Co2Si on Si(001), with segregated Ge was studied in r2SCAN, where its interfacial energy σ equals 0.76 J/m^2. Within r2SCAN+rVV10, orthorhombic AuLaBaS$_{3}$ [Pnma] is found to have a η of the EFG at Ba of 0.16. tetragonal Au$_{2}$Sc$_{2}$Y [P4/mbm] was studied in r2SCAN, where its main component V$_{zz}$ of the EFG tensor at Au equals 21.8 ×10²¹ V/m², its η of the EFG at Au equals 0.94, its unsigned quadrupole coupling constant (QCC) of Au equals 288 MHz and its highest ν$_{NQR}$(Au) equals 164 MHz. Within r2SCAN, the 197Au Mössbauer spectrum of RhAu2Zn5 [I4/mmm] is found to have a ΔE$_{Q}$(Au) of 0.88 mm/s, a main component V$_{zz}$ of the EFG tensor at Au of 8.29 ×10²¹ V/m² and a η of the EFG at Au of 0.00. Within r2SCAN with spin–orbit coupling, orthorhombic FeCrNb [Imma] is found to have a Nb orbital magnetic moment (spin quantization axis along [203]) of 0.003 μ_B, a Cr orbital magnetic moment (spin quantization axis along [203]) of -0.022 μ_B, a Fe orbital magnetic moment (spin quantization axis along [203]) of 0.042 μ_B and a Fe orbital moment for magnetization along the b axis of 0.042 μ_B. Ti2Pt2Cu2InAl [P-4m2] was studied in r2SCAN, where its main component V$_{zz}$ of the EFG tensor at Pt equals 7.82 ×10²¹ V/m² and its η of the EFG at Pt equals 0.38. Within r2SCAN, Au-197 Moessbauer spectrometry of tetragonal In$_{2}$AuPdBa [P4/nmm] is found to have a ΔE$_{Q}$(Au) of -0.38 mm/s, a main component V$_{zz}$ of the EFG tensor at Au of -3.58 ×10²¹ V/m² and a η of the EFG at Au of 0.00. Within r2SCAN with hybrid band edges, the a-Ti$_{0.9}$Sc$_{0.1}$O$_{1.95}$/1L WSe$_{2}$ heterojunction (remark: a learned potential made the glass; this method failed its lab check) is found to have a conduction band step from WSe$_{2}$ to Ti$_{0.9}$Sc$_{0.1}$O$_{1.95}$ of -0.172 eV.